Ba2V2Te2O11 (#11) by Boltzmann equation in r²SCAN+U => r2SCAN+U coherence fraction κC/(κP + κC) at 300 K 40.54 %, κL,max/κL,min at 300 K from the r²SCAN+U phonon BTE 1.46, lowest directional κL at 300 K (r2SCAN+U, phonon BTE) 0.74 W m⁻¹ K⁻¹, r2SCAN+U average phonon linewidth-to-frequency ratio at 300 K 5.6 %, directionally averaged κL at 300 K (BTE, r2SCAN+U) 0.91 W m⁻¹ K⁻¹
mcbirneyite (Cu3V2O8) by Boltzmann equation in r²SCAN+U => r2SCAN+U coherence fraction κC/(κP + κC) at 300 K 15.01 %, r2SCAN+U average phonon linewidth-to-frequency ratio at 300 K 3.9 %
In2V2O7 (C2/m) by Boltzmann equation in r²SCAN+U => r2SCAN+U coherence fraction κC/(κP + κC) at 300 K 11.48 %, r2SCAN+U average phonon linewidth-to-frequency ratio at 300 K 3.7 %
Ni2SiO4 (Pnma) by Boltzmann equation in r²SCAN+U => r2SCAN+U coherence fraction κC/(κP + κC) at 300 K 3.04 %, r2SCAN+U average phonon linewidth-to-frequency ratio at 300 K 1.3 %
BeGa2O4 (Pnma) by Boltzmann equation in r²SCAN+U => r2SCAN+U coherence fraction κC/(κP + κC) at 300 K 4.97 %, κL,max/κL,min at 300 K from the r²SCAN+U phonon BTE 1.96, lowest directional κL at 300 K (r2SCAN+U, phonon BTE) 7.25 W m⁻¹ K⁻¹, r2SCAN+U average phonon linewidth-to-frequency ratio at 300 K 1.6 %, directionally averaged κL at 300 K (BTE, r2SCAN+U) 10.79 W m⁻¹ K⁻¹
MoO(PO4) (Cc) by Boltzmann equation in r²SCAN+U => r2SCAN+U coherence fraction κC/(κP + κC) at 300 K 5.25 %, r2SCAN+U average phonon linewidth-to-frequency ratio at 300 K 1.7 %
YMoO3 (#62) by Boltzmann equation in r²SCAN+U => r2SCAN+U coherence fraction κC/(κP + κC) at 300 K 29.49 %, r2SCAN+U average phonon linewidth-to-frequency ratio at 300 K 6.5 %
NiVO3 (#2) by Boltzmann equation in r²SCAN+U => r2SCAN+U coherence fraction κC/(κP + κC) at 300 K 3.26 %, r2SCAN+U average phonon linewidth-to-frequency ratio at 300 K 1.8 %
PdMoO4 (#2) by Boltzmann equation in r²SCAN+U => r2SCAN+U coherence fraction κC/(κP + κC) at 300 K 2.19 %, κL,max/κL,min at 300 K from the r²SCAN+U phonon BTE 2.71, lowest directional κL at 300 K (r2SCAN+U, phonon BTE) 5.91 W m⁻¹ K⁻¹, r2SCAN+U average phonon linewidth-to-frequency ratio at 300 K 1.4 %, directionally averaged κL at 300 K (BTE, r2SCAN+U) 12.12 W m⁻¹ K⁻¹
trirutile Cr2WO6 by Boltzmann equation in r²SCAN+U => r2SCAN+U coherence fraction κC/(κP + κC) at 300 K 1.36 %, r2SCAN+U average phonon linewidth-to-frequency ratio at 300 K 0.8 %
defect spinel Zn2Ti3O8 by Boltzmann equation in r²SCAN+U => r2SCAN+U coherence fraction κC/(κP + κC) at 300 K 6.64 %, κL,max/κL,min at 300 K from the r²SCAN+U phonon BTE 1.00, lowest directional κL at 300 K (r2SCAN+U, phonon BTE) 8.96 W m⁻¹ K⁻¹, r2SCAN+U average phonon linewidth-to-frequency ratio at 300 K 2.3 %, directionally averaged κL at 300 K (BTE, r2SCAN+U) 8.96 W m⁻¹ K⁻¹